DFT results

According to harmonic transition-state theory on r²SCAN+rVV10//rev-vdW-DF2, the surface reaction MoOCl3_ads → MoOCl2_ads + Cl_ads on Mo(110) with 3.6 × 10¹⁴ cm⁻² of preadsorbed C2H5 (1.12 nm² cell) (remark: the same calculation in rev-vdW-DF2 missed its lab check on clean surfaces' barriers; the layer rearranges into a higher form than its reference, and a lower one may exist; may be too fast, as any rise to the separated fragments isn't counted; further bonds break past the saddle) has a log10 of the probability of reaction per impinging gas molecule at 300 °C, provided the layer does not block it of 0.0.